TbMn2Ge2 [I4/mmm] by r2SCAN (remark: 4f levels left out) -> theoretical band gap 0.0 eV
Mg$_2$GeSiP$_4$ [I-4] by r2SCAN -> lattice thermal conductivity along a at 300 K by the Boltzmann equation in r2SCAN 21.47 W/(m K), lattice thermal conductivity along b at 300 K by the Boltzmann equation in r2SCAN 21.47 W/(m K), lattice thermal conductivity along c at 300 K by the Boltzmann equation in r2SCAN 22.00 W/(m K), free path beyond which half of the heat is carried at 300 K by the Boltzmann equation in r2SCAN 178.4 nm, mean lattice thermal conductivity with one isotope of each element at 300 K by the Boltzmann equation in r2SCAN 22.55 W/(m K), share of the heat-carrying phonons' scattering that is by four-phonon collisions at 300 K by the Boltzmann equation in r2SCAN 6.0 %